Simulation summary

With r2SCAN+rVV10, we obtain for an F atom (bonded to Zr of the surface; accepting an H bond from O; one of 2 alike) of reacted ClF3 (split into ClF (on O) and 2 × F (on Zr)) on ZrO2(-111) (monoclinic, hydroxylated, bridging OH at 4.5 nm⁻²) (θ = 0.75 nm⁻²) (remark: other products may be lower) a bond length F-Zr (to the surface) of 1.97 Å, a hydrogen-bond length from H to its acceptor (accepted from O) of 2.10 Å and a height above the adsorbate-free surface's top heavy atom of 0.3 Å.